Simulation summary

compound  case  method  remark  result
oxygen vacancy near the a-HfO$_{2}$/a-InGa$_{3}$Zn$_{2}$O$_{8}$ interface  at a depth of 2.6 Å in amorphous InGa$_{3}$Zn$_{2}$O$_{8}$ from interface 2, with 1 Ga, 1 In and 1 Zn nearest neighbors  TASK  one site in one model; the glass itself may hold the carrier; not converged with the cell's size; a lower structure may be missing; the same calculation in HSE06 missed its lab check  thermodynamic transition level ε(+2/0) relative to the valence band maximum of amorphous InGa$_{3}$Zn$_{2}$O$_{8}$ 2.15 eV
interstitial H near the interface of amorphous Al2O3 on amorphous InGa3Zn2O8  1.5 Å into the amorphous InGa3Zn2O8 from interface 2, bonded to 1 O at charge +1, bonded to 1 Al + 1 Zn at charge -1  HSE06  one site in one model; one charge is only metastable; the glass itself may hold the carrier; this method missed its lab check  thermodynamic transition level ε(+1/-1) relative to the valence band maximum of amorphous InGa$_{3}$Zn$_{2}$O$_{8}$ 3.72 eV; E$_{C}$ − E$_{t}$ (+1/-1, a-InGa$_{3}$Zn$_{2}$O$_{8}$) -0.86 eV; thermodynamic transition level ε(+1/-1) relative to the valence band maximum of amorphous Al$_{2}$O$_{3}$ 3.34 eV; E$_{C}$ − E$_{t}$ (+1/-1, a-Al$_{2}$O$_{3}$) 2.10 eV